First-principles data

When Ti₄NbN₅ in I4/mmm (same cell size and shape as Hf₄NbN₅) is calculated with PBEsol (remark: doubtful), the N(E) within ~0.2 eV of EF is 0.525 states/eV per atom.